First-principles data

ZrWN2 [P-6m2] / DFT-PBEsol / density of states within about 0.4 eV of the Fermi energy: 0.399 states/eV per atom
Zr3Nb3Hg2 [R32], SL with (m, n) = (1, 1) / DFT (LDA) (remark: doubtful) / density of states within about 0.4 eV of the Fermi energy: 0.999 states/eV per atom